First-principles data

cubic ordered PdIn0.5Al0.5 (Fm-3m) by r2SCAN => modulus of rigidity 34 GPa, E 94 GPa
orthorhombic YCoGe (Pnma) by r2SCAN => modulus of rigidity 66 GPa, E 161 GPa